Calculated properties

When Co2Ni5Pd4 (C2/m) is calculated with r2SCAN + SOC, the orbital moments (spins along [0.12 0 1], Co) is 0.089 μB.
We ran r2SCAN + SOC on AgMn2InTe4 (I-42m) and found that its orbital moments (spins along c, Mn) is 0.025 μB and its orbital moments (spins along a, Mn) is 0.026 μB.
We ran r2SCAN + SOC on CaNi₂Pt (R-3m) and found that its orbital moments (spins along a, Ni) is 0.028 μB.
We ran r2SCAN + SOC on Ti₅WMn₆ (Cmmm) and found that its orbital moments (spins along c, W) is -0.015 μB and its orbital moments (spins along b, W) is -0.019 μB.
When Hf₄Fe₅Al (P4/mmm) is calculated with r2SCAN + SOC, the orbital moments (spins along c, Al) is -0.004 μB and the orbital moments (spins along a, Al) is -0.004 μB.
We ran r2SCAN + SOC on Zr₂V₃Fe (P6₃/mmc) and found that its orbital moments (spins along c, Fe) is 0.040 μB, its orbital moments (spins along a, V) is -0.025 μB and its orbital moments (spins along a, Fe) is 0.037 μB.
When Na₂Mn₂SnS₆ (C2/m) is calculated with r2SCAN + SOC, the orbital moments (spins along [1 0 −0.91], Mn) is -0.005 μB and the orbital moments (spins along [1 0 0.93], Mn) is 0.005 μB.
When Cs₂LiMoBr₆ (Fm-3m) is calculated with r2SCAN + SOC, the orbital moments (spins along c, Mo) is -0.020 μB and the orbital moments (spins along a, Mo) is -0.019 μB.
We ran r2SCAN + SOC on LiGdOSe (P4/nmm) and found that its orbital moments (spins along c, Gd) is 0.018 μB and its orbital moments (spins along a, Gd) is 0.015 μB.
We ran r2SCAN + SOC on NiRh3Ir12 (P4/mmm) and found that its orbital moments (spins along c, Ni) is 0.017 μB and its orbital moments (spins along [110], Ni) is 0.009 μB.
When V5CrRu2 (I4/mmm) is calculated with r2SCAN + SOC, the orbital moments (spins along c, Cr) is -0.003 μB, the orbital moments (spins along c, Ru) is 0.012 μB, the orbital moments (spins along a, Cr) is -0.001 μB and the orbital moments (spins along a, Ru) is 0.010 μB.
We ran r2SCAN + SOC on Y₃MnGaS₇ (P6₃) and found that its orbital moments (spins along c, Mn) is 0.006 μB and its orbital moments (spins along a, Mn) is 0.006 μB.
We ran r2SCAN + SOC on Mn₂PdN (R-3m) and found that its orbital moments (spins along [0.50 1 −0.01], Mn) is 0.002 μB and its orbital moments (spins along a, Mn) is 0.004 μB.
When LuFe₆Sn₆ (P6/mmm) is calculated with r2SCAN + SOC, the orbital moments (spins along c, Fe) is 0.081 μB and the orbital moments (spins along a, Fe) is 0.082 μB.
When CrPt2Cu (Pmmm) is calculated with r2SCAN + SOC, the orbital moments (spins along b, Cr) is 0.029 μB.
We ran r2SCAN + SOC on MnFeZn2 (P4mm) and found that its orbital moments (spins along c, Mn) is 0.003 μB, its orbital moments (spins along c, Fe) is 0.050 μB, its orbital moments (spins along a, Mn) is 0.007 μB and its orbital moments (spins along a, Fe) is 0.055 μB.
When MnHfCl₆ (R-3) is calculated with r2SCAN + SOC, the orbital moments (spins along c, Mn) is 0.004 μB and the orbital moments (spins along a, Mn) is 0.004 μB.
When CrFeGe (P-3m1) is calculated with r2SCAN + SOC, the orbital moments (spins along c, Fe) is 0.026 μB and the orbital moments (spins along a, Fe) is 0.037 μB.
We ran r2SCAN + SOC on TlPbMnCl₅ (C2/c) and found that its orbital moments (spins along [1 0 0.08], Mn) is 0.005 μB and its orbital moments (spins along b, Mn) is 0.005 μB.
We ran r2SCAN + SOC on Sc3FeAu2 (P4/mmm) and found that its orbital moments (spins along a, Fe) is 0.060 μB.
We ran r2SCAN + SOC on Ni₂Pt₆Al (P4₂/mnm) and found that its orbital moments (spins along c, Ni) is 0.002 μB and its orbital moments (spins along [110], Ni) is 0.013 μB.
When V8Fe (I4/mmm) is calculated with r2SCAN + SOC, the orbital moments (spins along c, Fe) is 0.030 μB and the orbital moments (spins along a, Fe) is 0.032 μB.
We ran r2SCAN + SOC on Co₅Pt (P-62m) and found that its orbital moments (spins along c, Pt) is 0.097 μB and its orbital moments (spins along a, Pt) is 0.092 μB.
When CoPt₂Cu (Pmmm) is calculated with r2SCAN + SOC, the orbital moments (spins along b, Co) is 0.076 μB, the orbital moments (spins along b, Pt) is 0.049 μB, the orbital moments (spins along b, Cu) is 0.000 μB, the orbital moments (spins along a, Co) is 0.045 μB and the orbital moments (spins along a, Cu) is -0.006 μB.
We ran r2SCAN + SOC on MnTi₃Se₆ (R-3) and found that its orbital moments (spins along c, Mn) is 0.011 μB, its orbital moments (spins along c, Se) is 0.002 μB, its orbital moments (spins along a, Mn) is 0.020 μB and its orbital moments (spins along a, Se) is 0.002 μB.
We ran r2SCAN + SOC on Nb₂Fe₃Ni (P6₃/mmc) and found that its orbital moments (spins along c, Fe) is 0.054 μB and its orbital moments (spins along a, Fe) is 0.048 μB.
We ran r2SCAN + SOC on FeIr6Zn (P4/mmm) and found that its orbital moments (spins along c, Fe) is 0.086 μB and its orbital moments (spins along a, Fe) is 0.067 μB.
When PdCr₆S₈ (R-3) is calculated with r2SCAN + SOC, the orbital moments (spins along c, Cr) is -0.013 μB and the orbital moments (spins along a, Cr) is -0.014 μB.
We ran r2SCAN + SOC on Fe2MnAl (P4/mmm) and found that its orbital moments (spins along c, Fe) is 0.047 μB, its orbital moments (spins along c, Mn) is 0.014 μB, its orbital moments (spins along a, Fe) is 0.049 μB and its orbital moments (spins along a, Mn) is 0.017 μB.
When V2Co3Ni3 (Pmmm) is calculated with r2SCAN + SOC, the orbital moments (spins along c, V) is -0.007 μB.
We ran r2SCAN + SOC on NbMn2Ga5 (I4/mmm) and found that its orbital moments (spins along c, Mn) is 0.019 μB and its orbital moments (spins along a, Mn) is 0.015 μB.
We ran r2SCAN + SOC on Mn₂FeIr₉ (P4/mmm) and found that its orbital moments (spins along c, Fe) is 0.102 μB and its orbital moments (spins along [110], Fe) is 0.104 μB.